As2Te2S in R-3m, rhombohedral, Sn dopant on an As site (Sn_As); the study of a defect in HSE06 (with r2SCAN+rVV10's lattice and size correction); HSE06 donor ionization energy: 0.37 eV; HSE06 acceptor ionisation energy of the defect, measured from the top of the valence band: 0.63 eV; HSE06 energy separation between the deepest defect level and the nearest band edge: 0.37 eV